DFT results

Q: What does LC-ωPBE-D3(BJ)/SMD//B3LYP-D4 give for the aqueous cleavage of the W-O bond of WO2(OH)-OWO2OH (a cluster model of WO3) by two HF (3 further explicit waters, etchant at 1 mol/L, its parts already together, a path on which the metal first binds the new group) (remark: this method missed its lab check; the change with temperature is unreliable; rough, as its top isn't a saddle; the metal has fewer neighbors than in many solids, so may react far more easily than its film; the metal may hold too few waters; ωB97M-V's barriers on metals are below measured ones; forms with a further bridge, which can be much lower, were left out)?
A: The base-10 logarithm of the per-bond Eyring rate in s⁻¹ at 80 °C and a pre-associated etchant concentration of 1 mol L⁻¹ is 5.7.

Q: What does rev-vdW-DF2//r2SCAN+rVV10 give for MoO2Cl2 adsorbed on a full inhibitor layer of pinacolborane (bound by HBpin + H* → BC6H12O2* + H2; 2.8 per nm²), less one molecule per cell, on amorphous SiO2 with 4.1 OH per nm² (1.45 nm² cell) (remark: not checked against measurements; one patch of a glass that a learned potential made; the slab has a lower form)?
A: The molecular ΔE_ads (negative for binding) is -0.51 eV.